When an In atom (neighbours O at 2.07, 2.12, 2.19, 2.26 and 2.37 Å; H at 2.06 Å; nearest metal Ga at 3.16 Å; 2.06 Å from the defect) at an O vacancy with one H 2.8 Å away (charge 0; as H on metal; the missing O was bonded to 2 In and 1 Ga; the metals nearest to the vacant site are Ga at 1.8 Å, Ga at 2.3 Å, In at 2.4 Å, Zn at 2.5 Å and In at 2.9 Å) in amorphous In-Ga-Zn oxide (In:Ga:Zn = 4:2:3) is calculated with r²SCAN (remark: a learned potential made the glass; it may ionize in a larger cell; this form is never the stable one in HSE06), the s-orbital spin population in the atom's PAW sphere is 0.004 electrons, the p spin population ρ_p inside the atom's PAW sphere is 0.007 electrons and the d component of the site-projected spin magnetisation (PAW sphere) is 0.005 electrons.